At the r²SCAN, harmonic level, monoclinic Ca7ZnSc16Se32 (C2/m, monoclinic) shows a lowest optical phonon at Γ (negative if imaginary) by r2SCAN of -61 cm⁻¹, a highest phonon at Γ without the LO shift by r2SCAN of 299 cm⁻¹, a lowest phonon among the waves that double the cell (negative if imaginary) by r2SCAN of -42 cm⁻¹, a most imaginary phonon (negative, or 0 if there is none) by r2SCAN of -61 cm⁻¹ and a top of the phonon spectrum by r2SCAN of 313 cm⁻¹.
At the r²SCAN level, monoclinic TiTaMo (C2/m, monoclinic) shows a density of 10.72 g/cm³, an energy above competing phases of 8 meV/atom and a states at Fermi level of 0.91 per eV per atom.